Simulation summary

formula; case; functional; remark; thermodynamic energy threshold E_thr at 0 K [eV]
dissociative ionization of gaseous Sb(SH)2 by electron impact to give Sb(SH) + SH⁺ + 2 e⁻; -; r2SCAN-D4//ωB97X-D3(BJ); not checked against measurements; 12.82
gas-phase dissociative ionization e⁻ + (CH2SiH2)3 → C3H11Si3⁺ (SMILES [CH]1[SiH2]C[SiH2]C[SiH2]1) (rearranged) + H + 2 e⁻; parent molecule: 1,3,5-trisilacyclohexane; CCSD(T)//ωB97X-D3(BJ); not checked against measurements; 10.12
the gas-phase ion-pair formation e⁻ + TeH(OEt) → TeH⁻ + OEt⁺ (rearranged) + e⁻; -; B2GP-PLYP-D3(BJ)//ωB97X-D3(BJ); not checked against measurements; 6.37
dissociative electron attachment to gas-phase GeH2(PH3) yielding H⁻ and GeH(PH3); -; B2GP-PLYP-D3(BJ)//ωB97X-D3(BJ); not checked against measurements; 2.34
the gas-phase dissociative electron attachment e⁻ + GeH3(SiMe3) → GeH3⁻ + SiMe3; -; r2SCAN-D4//ωB97X-D3(BJ); not checked against measurements; 1.48
gas-phase electron–GaF2 collision process yielding the GaF⁺ fragment ion, a neutral F atom and 2 free electrons; -; PBE0-D3(BJ)//ωB97X-D3(BJ); not checked against measurements; 13.37
Cl-loss channel forming SnClBr⁻ in DEA to gaseous SnCl2Br; -; B2GP-PLYP-D3(BJ)//ωB97X-D3(BJ); not checked against measurements; 0.17
gas-phase dissociative ionization e⁻ + SiMe2(tBu) → SiMe2 + tBu⁺ + 2 e⁻; -; CCSD(T)//ωB97X-D3(BJ); not checked against measurements; 9.12
gas-phase dissociative electron attachment e⁻ + MgH(vinyl) → Mg(vinyl)⁻ + H; -; CCSD(T)//ωB97X-D3(BJ); not checked against measurements; 1.94
gas-phase dissociative electron attachment e⁻ + GeEtCl3 → GeCl3 + C2H5⁻; -; ωB97M-V//ωB97X-D3(BJ); not checked against measurements; 3.48
gas-phase dissociative electron attachment e⁻ + ZnH(iPr) → Zn(iPr)⁻ + H; -; B2GP-PLYP-D3(BJ)//ωB97X-D3(BJ); not checked against measurements; 2.39
gas-phase electron–SnHCl3 collision process yielding the SnCl3⁺ fragment ion, a neutral H atom and 2 free electrons; -; ωB97M-V//ωB97X-D3(BJ); not checked against measurements; 11.61
gas-phase dissociative ionization e⁻ + MoMe(CO)2 → Mo(CO)2⁺ + CH3 + 2 e⁻; -; B2GP-PLYP-D3(BJ)//ωB97X-D3(BJ); not checked against measurements; 9.69
gas-phase dissociative electron attachment e⁻ + SiH3CH2SiH2Me → SiH2Me⁻ + CH2SiH3; parent molecule: 1,3-disilabutane; CCSD(T)//ωB97X-D3(BJ); not checked against measurements; 2.67
the gas-phase ion-pair formation e⁻ + GeBr2 → GeBr⁺ + Br⁻ + e⁻; -; ωB97M-V//ωB97X-D3(BJ); not checked against measurements; 7.36
gas-phase dissociative ionization e⁻ + WO2(NMe2)2 → WO2(NMe2)⁺ + NMe2 + 2 e⁻; -; PBE0-D3(BJ)//ωB97X-D3(BJ); not checked against measurements; 11.87
gas-phase dissociative ionization e⁻ + Cu(hfac) → Cu⁺ + hfac + 2 e⁻; hfac: hexafluoroacetylacetonato; B2GP-PLYP-D3(BJ)//ωB97X-D3(BJ); not checked against measurements; 11.77
gas-phase dissociative electron attachment e⁻ + NC4H8 → C4H7N (SMILES C1=NCCC1) + H⁻; parent molecule: the neutral radical of the pyrrolidino ligand; ωB97M-V//ωB97X-D3(BJ); not checked against measurements; 0.51
ionizing collision of an electron with a free AlH3(C2H4) molecule producing AlH2(C2H4) + H⁺ + 2e; -; ωB97M-V//ωB97X-D3(BJ); not checked against measurements; 16.31
gas-phase dissociative ionization e⁻ + SiMeCl → SiMe⁺ + Cl + 2 e⁻; -; PBE0-D3(BJ)//ωB97X-D3(BJ); not checked against measurements; 11.59
the gas-phase dissociative electron attachment e⁻ + MnMe(CO)3 → Mn(CO)3 + CH3⁻; -; PBE0-D3(BJ)//ωB97X-D3(BJ); "not checked against measurements; the double hybrid and the other functionals disagree; a ground state's spin is unsure"; 1.93
dissociative electron attachment to gas-phase VOBr2 yielding O⁻ and VBr2; -; PBE0-D3(BJ)//ωB97X-D3(BJ); not checked against measurements; 4.14
ionizing collision of an electron with a free ReO2Br molecule producing ReOBr + O⁺ + 2e; -; PBE0-D3(BJ)//ωB97X-D3(BJ); not checked against measurements; 20.47
the gas-phase dissociative electron attachment e⁻ + IrO2F2 → IrOF2⁻ + O; -; CCSD(T)//ωB97X-D3(BJ); "not checked against measurements; a large triples correction"; 0.24